When thallium tungstate in C2 is calculated with r2SCAN+rVV10, the modulus of rigidity (G) is 12 GPa and the modulus of elasticity in tension is 31 GPa. We ran vdW-DF-cx on H₂N₂OSc₂ in P3̄m1 and found that its ΔHf is -1.65 eV atom⁻¹.